cluster of 2 Rh atoms on TiN(111) where the next N layer is replaced in full by O, lowest-energy 3D or upright configuration
functional: r²SCAN+rVV10
remark: an idealized termination
minimum Rh-Rh interatomic distance in the cluster: 2.34 angstrom
closest contact with a surface O atom: 2.26 angstrom
Bader net charge on the supported cluster (positive = electron-deficient): 0.69 e
net spin magnetization of the cluster by Hirshfeld partitioning: 4.6 μB
adhesion energy relative to the free cluster frozen in its supported geometry (positive = bound): 1.71 eV